{"formula": "Rb2CuNbTe4", "sg": "Fddd, orthorhombic", "xc": "r2SCAN+rVV10", "magnetic moment [μB per atom]": 0.00}
{"formula": "(112)-oriented BaSnS3 surface", "sg": "Pnma, orthorhombic", "xc": "r2SCAN+rVV10", "surface energy [J/m²]": 0.57}
{"formula": "InAlO3", "sg": "P63/mmc, hexagonal", "xc": "DD-r2SCANH with spin-orbit coupling", "excess of the least direct gap over the band gap by DD-r2SCANH [eV]": 0.32}
{"formula": "RuIr", "sg": "P-6m2, hexagonal", "case": "face: (0 0 1)", "xc": "r2SCAN, with faces that a learned potential relaxed and DFT didn't", "formation energy of a 5 nm particle, from slabs that a learned potential relaxed and DFT didn't [eV per atom]": 0.347}
{"formula": "(0001)-oriented K4B9C14N5 surface", "sg": "R3, rhombohedral", "xc": "DFT (r2SCAN)", "surface energy [J/m²]": 0.34}
{"formula": "(102)-oriented ReCoB4 surface", "sg": "Pmma, orthorhombic", "case": "without spin polarization", "xc": "DFT-PBEsol", "surface energy [J/m²]": 2.77}
{"formula": "Cu3GaP2", "sg": "I-42d, tetragonal", "xc": "HSEsol", "calculated band gap [eV]": 0.08}
{"formula": "Pt5SnSb", "sg": "P4/mmm, tetragonal", "xc": "DFT (r2SCAN)", "bulk modulus [GPa]": 195}
{"formula": "Mg6Rh5Au", "sg": "Cmmm, orthorhombic", "xc": "DFT (r2SCAN)", "bulk modulus [GPa]": 123}
{"formula": "BaBeSi2S6", "sg": "I4/mcm, tetragonal", "xc": "r2SCAN+rVV10", "shear modulus [GPa]": 18, "Young's modulus [GPa]": 46}
{"formula": "Sc9Bi5O5", "sg": "P-1, triclinic", "xc": "r2SCAN+rVV10", "bulk modulus [GPa]": 88}
{"formula": "Hf3Ti4TlPbB12", "sg": "P3m1, trigonal", "xc": "DFT (r2SCAN)", "density [g/cm³]": 8.98, "energy above competing phases [meV/atom]": 62, "cohesive energy [eV/atom]": 6.47, "states at Fermi level [per eV per atom]": 0.18}
{"formula": "(0001)-oriented V4AlC3 MAX phase surface", "sg": "P63/mmc, hexagonal", "xc": "DFT (r2SCAN)", "surface energy [J/m²]": 2.43}
{"formula": "Be2SiC2", "sg": "Ibca, orthorhombic", "xc": "DFT (r2SCAN)", "magnetic moment [μB per atom]": 0.00}
{"formula": "(20-21)-oriented RaNbO3 surface", "sg": "P63/mmc, hexagonal", "xc": "r2SCAN+rVV10", "surface energy [J/m²]": 1.31}
{"formula": "YMnZr5Mo11O48", "sg": "Cm, monoclinic", "xc": "r2SCAN+rVV10", "formation energy [eV per atom]": -2.47}
{"formula": "Ba24Th7TiS56", "sg": "Amm2", "xc": "hybrid DFT (HSE06)", "calculated band gap with spin-orbit coupling [eV]": 2.64}
{"formula": "ZnIn2GeN4", "sg": "I-4", "xc": "r2SCAN+rVV10", "volume [Å³ per atom]": 13.2}
{"formula": "Dy2ScAlO6", "sg": "P21/c, monoclinic", "xc": "DFT (r2SCAN)", "shear modulus [GPa]": 106, "Young's modulus [GPa]": 270}
{"formula": "rubidium tellurate (Rb2TeO4)", "sg": "C2/m, monoclinic", "xc": "derived from HSE06, and from the study of self-trapping (r2SCAN, with the carrier's self-interaction removed), with any spin-orbit correction", "calculated band gap, with any spin-orbit shift, less the depth of the self-trapped hole's level [eV]": 2.09}
{"formula": "MnFeMoSb2(PO4)6", "sg": "R3, rhombohedral", "xc": "r2SCAN+U", "shear modulus [GPa]": 47, "Young's modulus [GPa]": 115}
{"formula": "BaIn2Al4Se8", "sg": "P422, tetragonal", "xc": "r2SCAN+rVV10", "density [g/cm³]": 4.60, "cohesive energy [eV/atom]": 4.09}
{"formula": "SrHfP2", "sg": "R-3m", "case": "(10-14) surface", "xc": "DFT (r2SCAN)", "work function [eV]": 3.74}
{"formula": "Ag2Te3O8", "sg": "P212121, orthorhombic", "xc": "DFT (r2SCAN)", "bulk modulus [GPa]": 33}